Calculated properties

[hybrid DFT (HSE06)] m-hafnium oxide, (N_O + Nb_Hf) complex, charge -1, spin 1/2, on the O site with 4 Hf at a mean 2.20 Å, about C1 symmetry, nucleus: Nb with 6 O at 2.05 to 2.26 Å and 1 N at 2.12 Å, part of the defect and with the most spin (remark: transition-metal guests' couplings missed their lab check; the orbital term is left out, and may be large): axial ⁹³Nb hyperfine coupling b (A∥ = a + 2b) = -102 MHz
[DD-PBE0 on HSE06 geometries] cubic C (carbon) (space group Fd-3m), Nb_C center, charge -1, spin 1, about Td symmetry, nucleus: Nb with 12 C at 1.90 to 2.59 Å, part of the defect and with the most spin (remark: transition-metal guests' couplings missed their lab check; the orbital term is left out, and may be large): axial ⁹³Nb hyperfine coupling b (A∥ = a + 2b) = 0.00 MHz